First-principles data

Calculations on Al_Zr-V_Zr pair in Zr3Al (space group No. 221) with r²SCAN (remark: not checked against measurements) yield a migration volume ΔVm of -0.1 Å3, a Vineyard attempt frequency of 34 THz and a magnitude of the unstable-mode frequency at the saddle point of 1.8 THz.
Calculations on Si vacancy in TiSi (space group Pnma) with r²SCAN (remark: not checked against measurements; uses lower magnetic states in which it wasn't relaxed) yield a migration volume along a of 7.8 Å3, a Vineyard prefactor for migration along a of 18 THz and a modulus of the transition state's imaginary vibrational frequency for the jump along the a axis of 4.6 THz.
With r²SCAN, we obtain for the point defect V(Si) in TiSi2 (space group No. 63) (remark: not checked against measurements) a migration volume ΔVm along [001] of 1.1 Å3, a ν* (Vineyard), ∥ c of 2.8 THz and a modulus of the saddle-point imaginary phonon frequency for c-axis migration of 3.6 THz.
With r²SCAN, we obtain for the point defect V(Si) in ZrSi (space group No. 63) (remark: not checked against measurements) a migration volume along a of 12.1 Å3, a Vineyard prefactor for migration along a of 11 THz and a modulus of the transition state's imaginary vibrational frequency for the jump along the a axis of 4.5 THz.